First-principles data

Crystal; Method; Remark; Result
decomposition of surface-bound SiI2(CH3)2 to surface-bound SiI(CH3)2 and iodine adatom on Mo(110); rev-vdW-DF2; "this method missed its lab check; it probably has a faster way to split; further bonds break past the saddle"; "activation barrier from the adsorbed reactant 0.02 eV; energy of the transition state relative to the gas-phase reactant -1.48 eV"
Cp(ads) → cyclo[CCHCHCHCH](ads) + H(ads) on the Ru(0001) surface; RPBE//rev-vdW-DF2; -; activation barrier from the adsorbed reactant 0.95 eV